Simulation summary

When Mg4NiRh (space group Cmmm) is calculated with HISS (remark: without LO-TO splitting), the highest zone-center phonon frequency is 318 cm-1.